## CaIn3Bi2 in C2/c, (001) face, 13.2 Å slab
r²SCAN+SOC results
remark: doubtful: it includes the strain energy of another functional's geometry
surface energy γ: 0.40 J/m²

## Ti6CO2 in Pnnm, (001) face, 8.9 Å slab
HISS results
remark: doubtful: it includes the strain energy of another functional's geometry
surface energy γ: 2.08 J/m²

## MgPd5Zn2 in I4/mmm, (100) surface, 8.2 Å film
hybrid DFT (HSE06) results
remark: doubtful: it includes the strain energy of another functional's geometry
surface energy γ: 1.37 J/m²

## AuSnAs in P3m1, (11-20) face, 9.8 Å slab
r²SCAN+SOC results
remark: doubtful: it includes the strain energy of another functional's geometry
surface energy γ: 0.66 J/m²

## K4InBr5 in I4/m, (001) face, 13.1 Å slab
MS-B86bl results
remark: doubtful: it includes the strain energy of another functional's geometry
surface energy γ: 0.05 J/m²

## Ba2LaO3 in Immm, (010) face, 10.6 Å slab
DFT (PBEsol) results
surface energy γ: 0.42 J/m²

## Ni2ZnAl2 in P-3m1, (0001) face, 9.7 Å slab
DFT (PBEsol) results
surface energy γ: 1.76 J/m²

## MoPt3Ni3 in P63/m, (0001) face, 10.7 Å slab
HSE12s results
remark: doubtful: it includes the strain energy of another functional's geometry
surface energy γ: 1.89 J/m²

## Mn3B2 in P4/mbm, (101) surface, 6.4 Å film
DFT (PBEsol) results
surface energy γ: 3.52 J/m²

## Sc5Ru4In in P4/mmm, (110) face, 4.5 Å slab
DFT (PBEsol) results
surface energy γ: 1.77 J/m²

## TaIrSi in Pnma, (110) face, 4.9 Å slab
DFT-LDA results
remark: doubtful: it includes the strain energy of another functional's geometry
surface energy γ: 2.92 J/m²

## Sr3In4Al2 in C2/m, (010) face, 4.9 Å slab
DFT (r2SCAN) results
surface energy γ: 0.76 J/m²

## Ni3AuInBi in P3m1, (11-20) face, 4.4 Å slab
hybrid DFT (HSE06) results
remark: doubtful: it includes the strain energy of another functional's geometry
surface energy γ: 0.90 J/m²

## Cd2ZnSeTe2 in Cm, (010) face, 8.8 Å slab
MACE-MPA-0 (machine-learned potential) results
surface energy γ: 0.19 J/m²

## Ca2MgPd2 in Immm, (100) face, 10.8 Å slab
DFT-LDA results
remark: doubtful: it includes the strain energy of another functional's geometry
surface energy γ: 1.07 J/m²

## MgSnCoF6 in P312, (11-20) face, 8.0 Å slab
hybrid DFT (HSE06) results
surface energy γ: 0.36 J/m²